| formula | space group | functional | tuned fraction of short-range exact exchange [%] | spatial spread of the Wannier orbital on which the hybrid functional is tuned [Å²] |
|---|---|---|---|---|
| Ge1 Hf3 O8 | I-42m, no. 121 | an optimally tuned hybrid (PBE-based) | 26.5 | 1.14 |
| In1 Na1 Nb1 O12 P3 | R-3, no. 148 | an optimally tuned hybrid (PBE-based) | 34.1 | 0.85 |
| Ge2 Mg6 Si1 | Immm, no. 71 | an optimally tuned hybrid (PBE-based) | 22.6 | 4.27 |
| Be1 Mg1 Te2 | I-42d, no. 122 | an optimally tuned hybrid (PBE-based) | 40.5 | 2.93 |
| tetradymite-type Bi2Te2Se | R-3m, no. 166 | an optimally tuned hybrid (PBE-based) | 20.0 | 5.24 |
| O9 Sr3 Y4 | R32, no. 155 | an optimally tuned hybrid (PBE-based) | 26.6 | 1.27 |
| Ba1 F5 Ga1 | P2_12_12_1, no. 19 | an optimally tuned hybrid (PBE-based) | 42.5 | 0.62 |
| La2 O2 Te1 | P-3m1, no. 164 | an optimally tuned hybrid (PBE-based) | 33.8 | 3.20 |
| Mg2Ga2Se5 | P-3m1 | an optimally tuned hybrid (PBE-based) | 38.2 | 2.22 |
| Ca6ZrO8 | Fm-3m | an optimally tuned hybrid (PBE-based) | 29.9 | 1.13 |
| ordered Ga0.75Al0.25P | I-42m, no. 121 | an optimally tuned hybrid (PBE-based) | 23.9 | 3.33 |
| ordered In0.75Al0.25Sb | P-43m, no. 215 | an optimally tuned hybrid (PBE-based) | 26.5 | 4.38 |